Q: What does PBE give for trigonal Al2NP [P3m1] (-1.5% biaxial strain in the (10-10) plane)?
A: The calculated bandgap is 0.00 eV.

Q: What does TPSS give for orthorhombic In5AlAs6 [Immm]?
A: The calculated bandgap is 0.00 eV.

Task: estimate the GLLB-SC result for orthorhombic InGa2P2As [Imm2].
Answer: calculated bandgap 1.47 eV

Q: What does PBEsol give for orthorhombic ordered Ta0.5Nb0.5P [Imm2] (-1% uniaxial strain along [010])?
A: The calculated bandgap is 0.00 eV.

Q: What does PW91 give for rhombohedral ordered InP0.5As0.5 [R3m] (-2.4% biaxial strain in the (0001) plane)?
A: The calculated bandgap is 0.00 eV.

Task: estimate the r2SCAN result for α-sodium molybdate (-0.5% uniaxial strain along [001]).
Answer: calculated bandgap 4.86 eV
Experimentally, unstrained Na2MoO4 (Fd-3m) has an optical gap of 4.57 eV (absorption edge from [F(R)hv]^2 plot, UV-Vis diffuse reflectance).

Task: estimate the PBE result for rhombohedral Cs3LuI3Br3 [R3m] (at 1 GPa).
Answer: calculated bandgap 3.87 eV

Q: What does HSEsol give for marcasite-type iron diselenide [Pnnm] (remark: doubtful: the k-points may have missed a band edge, or a crossing of bands)?
A: The calculated bandgap is 1.46 eV.
When it is measured, the band gap is 0.9 eV.